First-principles data

PBEsol ΔSCF on r2SCAN+rVV10 geometries predicts that an N atom (in a molecule with no bond to the surface; bonded to 2 C and Sn; accepting an H bond from N; one of 4 alike) of intact adsorbed Sn(NMe2)4 on β-Si$_{3}$N$_{4}$(0001) termination carrying 6.0 NH$_{2}$ + 6.0 NH per nm² (adsorbed at an areal density of 0.67/nm²) (remark: not checked against measurements) has a N 1s CLS w.r.t. N coordinated to 2 C and 1 Sn in a free Sn(NMe2)4 molecule of -0.46 eV.